Computed values

With DFT-PBE, we obtain for Sc3InAlN5 in R3m a θD from elastic constants of 711.6 K.
Calculations on Co in Fm-3m with DFT-PBE yield a θD from elastic constants of 507.0 K. In the lab, it shows a Debye temperature of 410 K (cubic).
With DFT-PBE, we obtain for marcasite FeS₂ a θD from elastic constants of 696.9 K. Experimentally, FeS2 (Pa-3) has a Debye temperature of 637 K (calorimetric, from liquid-helium-range heat capacity).
With PET-OMat-S (machine-learned potential), we obtain for TiFe₂ in C2/m (remark: not the ground state) a θD from elastic constants of 423.8 K.
With DFT-PBEsol, we obtain for CdInAlO4 in R3m a θD from elastic constants of 365.4 K.
With DFT-PBE, we obtain for SiSn in R3̄m a θD from elastic constants of 314.1 K.
Calculations on Sr2PtSeO6 in C2/m with DFT-PBEsol yield a θD from elastic constants of 302.6 K.
Calculations on SnSi₇ in I4̄2m with DFT-PBEsol yield a θD from elastic constants of 501.1 K.